At the GGA-PBE level, an isolated sheet of W2Se3S (uniaxial ε = +3% along the shortest lattice translation) shows a hole eff. mass (directional harmonic avg.) of 0.414 m₀, an E_strain of 9.505 meV/atom and a uniaxial stress (tension positive) of 3.179 N/m.